DFT results

## monoclinic Ga₂O₃, complex formed by substitutional Be on the Ga site and substitutional C on the O site, charge 0, spin 1/2, on the Ga site with 4 O at a mean 1.84 Å and the O site with 3 Ga at a mean 1.87 Å, about C1 symmetry, nucleus: O with 1 Be at 1.67 Å and 3 Ga at 2.00 to 2.09 Å, 2.8 Å from the atom with the most spin
DD-PBE0 on HSE06 geometries results
remark: this charge is never the stable one
isotropic hyperfine parameter a for ¹⁷O: -13.4 MHz
¹⁷O dipolar hyperfine coupling T (A∥ = a_iso + 2T): -4.34 MHz
eQV_zz/h at the ¹⁷O nucleus: -0.76 MHz
spin density integrated over the atom's Voronoi cell: 0.025 electrons

## the reaction SiCl3CH3* → SiCl2CH3* + Cl* on Mo/Si-terminated tetragonal MoSi2(110)
harmonic transition-state theory on rev-vdW-DF2 results
remark: this method missed its lab check on barriers; the saddle has no imaginary mode on a rigid slab
log10 k_fwd (s⁻¹) at 200 °C: 8.1
log10 k_fwd (s⁻¹) at 300 °C: 8.8
log10 k_fwd (s⁻¹) at 400 °C: 9.4
log10 of the reverse rate coefficient in s⁻¹ per surface site at 300 °C, for unit coverages of the reacting species: 5.4
log10 of the probability of reaction per surface impingement from the gas at 300 °C: 0.0